First-principles data

We ran PW6B95-D3(BJ)//ωB97X-D3(BJ) on the exit-channel complex of the gas-phase SnCl2 + Si2Cl6 → Sn(SiCl3)Cl + SiCl4 silylation (singlet state) (remark: not checked against measurements) and found that its enthalpy at 298 K relative to the separated reactants is 3.0 kJ/mol. When Zn-on-Hf substitutional defect near the amorphous HfO2/amorphous InGaZn4O7 heterointerface (at a depth of 1.9 Å in amorphous HfO2 from interface 2, 8-fold coordinated by O) is calculated with HSE (remark: one site in one model; one charge is only metastable; involves a charge at which the stack's own anions bond to each other; not converged with the cell's size; a charge may be bound only by the small cell; this method missed its lab check; includes rebonding), the mass-weighted displacement ΔQ between the charge states (0/-1) is 6.5 amu^½ Å. We ran r²SCAN on Au on Hf's site in HfZrO4 (P21) (an ordered alloy) and found that its distance from the Au atom to its nearest neighbour, O (charge -2) is 2.08 Å, its displacement of the Au atom from the lattice site (charge -2) is 0.28 Å, its distance from the Au atom to its nearest neighbour, O (charge -3) is 1.99 Å and its displacement of the Au atom from the lattice site (charge -3) is 1.10 Å. We ran HSE06 on r²SCAN geometries on an O atom (bonded to 2 Ga and 1 Zn; 2.71 Å from the defect) at interstitial H (charge +1; as a hydroxyl; nearest metals Ga at 2.3 Å, Ga at 2.4 Å, Ga at 2.6 Å, Ga at 3.3 Å and Ga at 3.3 Å) in amorphous gallium-zinc oxide (2:1 Ga:Zn) (remark: such values missed their lab check; a learned potential made the glass; the sign means little, as η is near 1) and found that its quadrupole coupling C_Q of ¹⁷O is -4.25 MHz. When F out-diffusion at the Rh(110) surface (1.6 F/nm², most stable site at 2.15–4.3 Å depth → most stable site at depth ≤ 2.15 Å) is calculated with rev-vdW-DF2 (remark: not checked against measurements), the overall barrier (without zero-point energy) is 0.03 eV, the zero-point correction to the barrier is -0.03 eV and the rate prefactor (300 °C) is 9.3e+12 s⁻¹. We ran r²SCAN ΔSCF on r²SCAN+rVV10 geometries on a Cl atom (bonded to Cl, and to Hf of the surface) of intact adsorbed Cl2 on clean (-111) face of HfO2 in the monoclinic phase (adsorption density 0.76 nm⁻²) (remark: its lab check passed, but had no case like this; at best metastable, as a reacted form is lower; less sure, as electrons probably drifted into a level that the hole pulls down) and found that its core-level Cl 2p3/2 binding energy (from the vacuum level of the adsorbate-free surface, calibrated to one measured line) is 206.32 eV. We ran r²SCAN on H interstitial near the amorphous ZrO2/amorphous Al2O3 interface (1.9 Å inside a-ZrO2 from interface 2, coordinated by 1 O (q = +1) or 2 Zr (q = -1), E_F = E_V of a-ZrO2, H2 molecule reference) (remark: one site in one model; not checked against measurements) and found that its formation energy (charge +1) is -2.85 eV and its formation energy (charge -1) is 3.48 eV. We ran HSE on the Cl_O defect in a-In-Zn-O (In/Zn = 2/1) (O site with bond lengths of 2.07, 2.10 Å (O–Zn) and 2.17, 2.32 Å (O–In) before defect formation, ε_F at the CBM, μ = ½E(Cl2) and ½E(O2)) (remark: a learned potential made the glass; not checked against measurements; one site in one model) and found that its formation energy (charge +1) is 0.40 eV. We ran HSE on interstitial nickel in ordered Mg0.5Zn0.5Se (No. 115) (chemically ordered alloy) (remark: a lower state may be missing; this method missed its lab check on levels) and found that its emission width at 300 K (hole capture at charge 0) is 0.40 eV. We ran optB88-vdW//rev-vdW-DF2 on the reaction Cu(acac)2(g) + HCOOH(g) → Cu(s) + Hacac(g) + CH3C(CH2)OH(g) + CH2CO(g) + CO2(g) (Hacac: acetylacetone (enol), acac: acetylacetonate) (remark: this method missed its lab check, putting depositions too far uphill) and found that its electronic reaction energy is 0.76 eV, its reaction free energy with each gas at 1 bar (200 °C) is -0.92 eV, its reaction free energy with each gas at 1 bar (300 °C) is -1.24 eV and its reaction free energy with each gas at 1 bar (400 °C) is -1.55 eV. We ran r²SCAN+rVV10 on rev-vdW-DF2 geometries on an ordered monolayer of the amine C12H27N (R-NH2 → RNH2*, R = dodecyl) on bare hexagonal La2O3(0001) (2.99 molecules per nm², 2 per cell) (remark: not checked against measurements) and found that its reaction energy per molecule (from the uncoated surface and the gas, negative if favourable) is -1.67 eV. We ran r²SCAN on tantalum-site beryllium in tantalum disilicide (No. 180) (rich limits from the elemental reference phases or the onset of spontaneous vacancy formation, neglecting secondary compound phases) (remark: not checked against measurements) and found that its solution energy (Ta-rich, Be from bulk Be) is 3.67 eV and its solution energy (Si-rich, Be from bulk Be) is 2.30 eV. When CH2CHCHC adsorbed on the Al-terminated Ni2Al3(10-11) surface is calculated with r²SCAN+rVV10//rev-vdW-DF2 (remark: the same calculation in rev-vdW-DF2 missed its lab check), the formation energy (against CH4(g) and H2(g)) is 3.75 eV. When Ti(CH3)2Cp2 adsorbed on N/Ti-terminated TiN(100) is calculated with detailed balance with unit sticking on rev-vdW-DF2 (remark: this method missed its lab check on binding energies), the log10 of the desorption rate constant in s⁻¹ (200 °C) is 8.6, the log10 of the desorption rate constant in s⁻¹ (300 °C) is 10.0 and the log10 of the desorption rate constant in s⁻¹ (400 °C) is 11.0. We ran ωB97X-D3(BJ) on the gas-phase abstraction Ta((CH3)3CN)(N(CH3)2)3 + OH → Ta(CH3C(CH2)(CH3)N)(N(CH3)2)3 + H2O and found that its activation entropy at 298 K and 1 bar (from separated reactants, doublet path) is -140.9 J/(mol K) and its zero-point contribution to the activation enthalpy (from separated reactants, doublet path) is -4.3 kJ/mol. When the reaction SiF* → F* + Si* on Si-terminated tetragonal WSi2(112) precovered with 4.8 Cl per nm² (supercell area of 1.24 nm²) is calculated with r²SCAN+rVV10//rev-vdW-DF2 (remark: the same calculation in rev-vdW-DF2 missed its lab check on clean surfaces' barriers), the activation barrier from the adsorbed reactant is 1.69 eV and the energy of the transition state less that on the clean surface, both relative to the gas is 0.52 eV.